Computed values

formula & space group & functional & result \\
\hline
sodalite-type Al6Ca4O13 & - & r²SCAN & mean phonon frequency (Ca) 218 cm-1; mean phonon frequency (Al) 491 cm-1; mean phonon frequency (O) 468 cm-1 \\
α-Fe5LiO8 & - & r²SCAN+U & mean phonon frequency (Li) 352 cm-1; mean phonon frequency (Fe) 259 cm-1; mean phonon frequency (O) 439 cm-1 \\
Rb2CuCl3 & Pnma & r²SCAN+rVV10 & mean phonon frequency (Rb) 80 cm-1; mean phonon frequency (Cu) 91 cm-1; mean phonon frequency (Cl) 150 cm-1 \\
SmEr3S6 & P21/m & r²SCAN & mean phonon frequency (Sm) 106 cm-1; mean phonon frequency (Er) 107 cm-1; mean phonon frequency (S) 239 cm-1 \\
Sr2GdRuO6 & P21/c & r²SCAN & mean phonon frequency (Sr) 125 cm-1; mean phonon frequency (Gd) 147 cm-1; mean phonon frequency (Ru) 267 cm-1; mean phonon frequency (O) 384 cm-1 \\
AgYSeS & No. 35 & r²SCAN & mean phonon frequency (Ag) 71 cm-1; mean phonon frequency (Y) 133 cm-1; mean phonon frequency (Se) 140 cm-1; mean phonon frequency (S) 219 cm-1 \\
Au2BaSiSe3S & No. 1 & r²SCAN+rVV10 & mean phonon frequency (Ba) 67 cm-1; mean phonon frequency (Au) 73 cm-1; mean phonon frequency (Si) 364 cm-1; mean phonon frequency (Se) 151 cm-1; mean phonon frequency (S) 251 cm-1 \\
GaNiCuF6 & No. 163 & r²SCAN+U & mean phonon frequency 268 cm-1; Debye temperature of the mean phonon frequency 515 K; widest phonon gap 11 cm-1; zero point energy 49.9 meV/atom; isochoric specific heat at 298 K 0.624 J/(g K) \\